Calculated properties

formula; symmetry; case; functional; remark; mean electron mass [m_e]
ordered CuIn0.5Ga0.5O2; R-3m; 1/1 superlattice; HSE; -; 0.45
La2AgAuO4; P-1; 1/1 superlattice; GGA-PBEsol; -; 0.55
Mg2SeS; Pca21; 2 + 2 superlattice; GGA-PBEsol; -; 0.22
ordered Zn0.5Cd0.5S0.5Se0.25Te0.25; C2; 1/1 superlattice; revTPSS; -; 0.11
Sn2Ge2SeSTe2; Pm; -; rev-vdW-DF2; -; 0.25
Sr2CuBi; Fm-3m; -; r²SCAN; doubtful: the gap is so narrow that the bands may be inverted; 0.15
SnPbO2; Pm; 3/3 superlattice; rev-vdW-DF2; doubtful; 0.33
ordered Cs0.5Rb0.5CuS0.5Se0.5; Cm; 2/2 superlattice; HSE; -; 0.44
AgC2N3; Cmcm; -; rev-vdW-DF2; doubtful: it relaxed to a cell whose proportions differ from the given one's by over 8%; 0.40
CuAgC4N6; C2/m; 1/1 superlattice; r2SCAN+D3(BJ); -; 0.39
ordered BiTa0.5Nb0.5O4; P2; 1/1 superlattice; GGA-PBEsol; -; 1.32
Li2Nb2FeRuPb2; P-4m2; 1 + 1 superlattice; r²SCAN; doubtful; 0.46